DFT results

CaGa4O7 (C2/c), substitutional Ge impurity at the O site (site 1 of 4), substitution level 1/14 by N12 -> ΔE_sub 6.81 eV
D019 WIr3 (P63/mmc), substitutional Pd impurity at the Ir site, substitution level 1/18 by PBEsol -> average DOS within approximately ±0.4 eV of the Fermi level 0.588 states/eV per atom
ScBiS2 (C2/c), (010) face, 5.5 Å thick film by PBEsol -> valence band maximum below the vacuum level 4.49 eV
Sb2AsTeSe (C2/m) by r2SCAN -> average DOS within approximately ±0.4 eV of the Fermi level 0.147 states/eV per atom
RuAg2SOF4 (Cm) by HSE06 -> calculated electronic band gap 0.80 eV
AuSnSb (P213), (001) face, 13.3 Å thick film by PBEsol -> calculated electronic band gap 0.00 eV
NiAl2 (Immm), (100) face, 4.7 Å thick film by HSE06 -> calculated electronic band gap 0.00 eV
Pd4P (I41/a), (110) surface, 5.4 Å film by r²SCAN+rVV10 -> work function Φ 4.68 eV
BaPtGe3 (I4mm), substitutional Bi impurity at the Ge site (5-fold site), substitution level 1/15 by mBEEF (remark: doubtful: it includes the strain energy of another functional's geometry) -> ΔE_sub 0.38 eV
Ni3Ge2 (Pmma) by MACE-MPA-0 (machine-learned potential) -> formation energy -0.29 eV atom⁻¹
Mg2TiIr5B2 (P4/mbm), Cu substituting for Ir (4-fold site), 1 in 20 by HSE06 -> average DOS within approximately ±0.4 eV of the Fermi level 0.159 states/eV per atom
Ti8Si2C3N (Cm) by HSEsol -> calculated electronic band gap 0.00 eV
HfMoSb (I4/mmm), neutral Mo-on-Sb antisite defect, 30-atom supercell, elemental reference states by optB88-vdW (remark: doubtful: it includes the strain energy of another functional's geometry) -> E_form 2.67 eV
TiSnS2Se2 (P3m1), neutral Ti vacancy defect (site 2 of 2), supercell of 48 atoms by LDA (remark: doubtful: the cell, or its vacuum, may be too small for this result) -> calculated occupied-unoccupied gap 0.000 eV
InGa6AlN8 (F-43m), neutral Cu interstitial, 32-atom cell, from the pure elements by PBEsol -> E_form 4.50 eV
Y2HfN3 (I4/mmm) by r2SCAN -> lattice parameter a 3.370 Å, length of lattice vector c 14.23 Å